Simulation summary

DD-r²SCAN gives the Mg_{Sc}–V_{Sc} pair in C-type Sc2O3 (charge-state-specific ground-state geometry) (remark: the spin is unsure; not checked against measurements) a lowest principal value of the elastic dipole (positive if it expands the crystal) (charge 0) of -5.9 eV, a middle principal value of the elastic dipole (positive if it expands the crystal) (charge 0) of 4.6 eV and a highest principal value of the elastic dipole (positive if it expands the crystal) (charge 0) of 7.8 eV.
HSE06 gives the B_{Si}–S_{Si} pair in Si-I (charge-state-specific ground-state geometry) a lowest principal value of the elastic dipole (positive if it expands the crystal) (charge 0) of -12.3 eV, a middle principal value of the elastic dipole (positive if it expands the crystal) (charge 0) of -12.3 eV and a highest principal value of the elastic dipole (positive if it expands the crystal) (charge 0) of 1.2 eV.